Computed values

Formula  Space group  System  Theory  Result
SnNiSrGe2  I4mm, tetragonal  -  HSE06 hybrid DFT  density of states within about 0.2 eV of the Fermi level 0.301 states/eV per atom
TiScMg  P3m1, trigonal  -  HSE06 hybrid DFT  density of states within about 0.2 eV of the Fermi level 0.666 states/eV per atom; mean Fermi velocity 2.298 10⁵ m/s; shear modulus (Hill average) 41.80 GPa; Young's modulus (Hill average) 102.7 GPa; elastic constant C11 132.5 GPa; elastic constant C12 43.81 GPa
Ga2AgCo2  P-3m1, trigonal  -  HSE06 hybrid DFT  density of states within about 0.2 eV of the Fermi level 0.270 states/eV per atom; spin polarisation near the Fermi level -11.72 %; largest spin moment on one atom 1.993 μB
SnInO2  R-3m, rhombohedral  -  HISS+SOC  density of states within about 0.2 eV of the Fermi level 0.107 states/eV per atom
MgTi2Ir3  P4/mmm  -  r2SCAN meta-GGA  density of states within about 0.2 eV of the Fermi level 0.521 states/eV per atom; Drude plasma energy (mean over directions) 4.769 eV; Drude plasma energy (in the basal plane) 3.600 eV; Drude plasma energy (along c) 6.505 eV; resistivity times mean free path, ρλ (mean over directions) 12.35 10⁻¹⁶ Ω m²; resistivity times mean free path, ρλ (in the basal plane) 24.52 10⁻¹⁶ Ω m²
CuRu2Mo3  P4/mmm, tetragonal  -  OFR2  density of states within about 0.2 eV of the Fermi level 0.952 states/eV per atom
SnGe  P-6m2, hexagonal  -3% uniaxial deformation along [0001]  optPBE-vdW  density of states within about 0.2 eV of the Fermi level 0.067 states/eV per atom; energy relative to the unstrained cell 9.060 meV/atom; uniaxial stress, positive in tension -3.173 GPa
GaMnSi  I4/mmm, tetragonal  -  optB86b-vdW  density of states within about 0.2 eV of the Fermi level 0.650 states/eV per atom
AlNi2Pd  P4/mmm, tetragonal  2.5 GPa  DFT-LDA  density of states within about 0.2 eV of the Fermi level 1.105 states/eV per atom; mean Fermi velocity 2.348 10⁵ m/s; spin polarisation near the Fermi level -10.20 %; largest spin moment on one atom 0.110 μB
LaAu2Si2  I4/mmm  -  SOGGA  density of states within about 0.2 eV of the Fermi level 0.377 states/eV per atom
TiPtGa  P63/mmc  -  r2SCAN meta-GGA  density of states within about 0.2 eV of the Fermi level 0.565 states/eV per atom
CuWTi  I4mm, tetragonal  with the lattice vectors of TiWAl  HSE06 hybrid DFT  density of states within about 0.2 eV of the Fermi level 0.768 states/eV per atom; mean Fermi velocity 3.414 10⁵ m/s
GaBa5  P4/mmm, tetragonal  -  AM05  density of states within about 0.2 eV of the Fermi level 1.472 states/eV per atom
TiWN  C2/m, monoclinic  -  v2-sregTM  density of states within about 0.2 eV of the Fermi level 0.625 states/eV per atom
MoTi4  I4/m, tetragonal  -  DFT (PBEsol)  density of states within about 0.2 eV of the Fermi level 1.550 states/eV per atom; Drude plasma energy (mean over directions) 4.376 eV; Drude plasma energy (in the basal plane) 3.966 eV; Drude plasma energy (along c) 5.096 eV; resistivity times mean free path, ρλ (mean over directions) 7.387 10⁻¹⁶ Ω m²; resistivity times mean free path, ρλ (in the basal plane) 9.495 10⁻¹⁶ Ω m²
CdNi  R-3m  -  SCAN  density of states within about 0.2 eV of the Fermi level 0.844 states/eV per atom
VSb4  C2/c, monoclinic  -  DFT-LDA  density of states within about 0.2 eV of the Fermi level 0.636 states/eV per atom; largest spin moment on one atom 0.000 μB
Ta3MgC  Pm-3m, cubic  -  DFT-LDA  density of states within about 0.2 eV of the Fermi level 0.991 states/eV per atom; shear modulus (Hill average) 24.44 GPa; Young's modulus (Hill average) 70.56 GPa; elastic constant C11 265.2 GPa; elastic constant C12 178.2 GPa; elastic constant C44 16.28 GPa
PdAu  Pmmn, orthorhombic  with the lattice vectors of AuCu  DFT (PBEsol)  density of states within about 0.2 eV of the Fermi level 0.738 states/eV per atom; mean Fermi velocity 4.270 10⁵ m/s; Drude plasma energy (mean over directions) 6.727 eV; resistivity times mean free path, ρλ (mean over directions) 8.069 10⁻¹⁶ Ω m²
Ta4N3  I4/mmm, tetragonal  -  TM  density of states within about 0.2 eV of the Fermi level 0.306 states/eV per atom
Pt3Ca2Sb  R-3m, rhombohedral  -  r²SCAN+D3(BJ)  density of states within about 0.2 eV of the Fermi level 0.403 states/eV per atom
Ni3Sb  Pm-3m  -  PBEsol+SOC  density of states within about 0.2 eV of the Fermi level 0.898 states/eV per atom
Al3CuRu2  P3m1, trigonal  with the lattice vectors of Ag2CuAl3  HSE06 hybrid DFT  density of states within about 0.2 eV of the Fermi level 0.573 states/eV per atom
Cu2AgAsTe4  I-42m, tetragonal  -  DFT (PBEsol)  density of states within about 0.2 eV of the Fermi level 0.310 states/eV per atom; shear modulus (Hill average) 17.63 GPa; Young's modulus (Hill average) 47.91 GPa; elastic constant C11 72.43 GPa; elastic constant C12 51.65 GPa; elastic constant C13 48.29 GPa